Computed values

MgFePt2 intermetallic in No. 123, +0.5% (001) biaxial strain / DFT-r2SCAN / a-axis length: 2.867 Å / cell length c: 7.199 Å / calculated density: 13.20 g/cm^3 / average distance from each atom to its closest neighbor: 2.683 Å / shortest bond length from Mg to its first coordination sphere: 2.768 Å / longest Mg–neighbour distance in the first coordination sphere: 2.867 Å
HfPt4Se9Te in No. 156, +2.4% (0001) biaxial strain / r2SCAN+D3(BJ) / a-axis length: 3.835 Å / cell length c: 26.51 Å / calculated density: 8.838 g/cm^3 / average distance from each atom to its closest neighbor: 2.577 Å / shortest bond length from Te to its first coordination sphere: 2.875 Å / longest Te–neighbour distance in the first coordination sphere: 2.875 Å
BeCdSe2 (beryllium cadmium selenide) in No. 8, -0.75% (010) biaxial strain / DFT-r2SCAN / a-axis length: 12.97 Å / cell parameter along the b axis: 3.938 Å / cell length c: 7.006 Å / calculated density: 5.245 g/cm^3 / average distance from each atom to its closest neighbor: 2.333 Å / shortest bond length from Cd to its first coordination sphere: 2.616 Å
Sn2TiS2Se4 in P-3m1 / r2SCAN+D3(BJ) / a-axis length: 3.701 Å / cell length c: 18.16 Å / calculated density: 5.127 g/cm^3 / average distance from each atom to its closest neighbor: 2.615 Å / shortest bond length from Se to its first coordination sphere: 2.677 Å / longest Se–neighbour distance in the first coordination sphere: 2.678 Å